First-principles data

| Compound | Symmetry | Functional | max. atomic spin moment m_s [μB] |
|---|---|---|---|
| RbLiRhF₆ (rubidium lithium rhodium fluoride) | P312 | r2SCAN+rVV10 | 0.656 |